Simulation summary

Within Boltzmann equation in r2SCAN, rhombohedral Mn₂Ba₃O₈ [R3̄m] (temperature: 100, grain: 150) is found to have a mean phonon Γ/ω at 100 K (r2SCAN BTE) of 1.94 % and a wave-like tunneling fraction of the lattice thermal conductivity at 100 K from the Boltzmann transport equation with r2SCAN of 4.46 %.